formula, space group, system, functional, remark, total magnetization of the cell [μ_B]
InGaPAs, "P3m1, #156", "Pb_In, site fraction 1/9", HSE03, doubtful, 1
LuFe2, Fd-3m, "Zn substituting for Fe, 1 in 16", LAK, doubtful, 26.89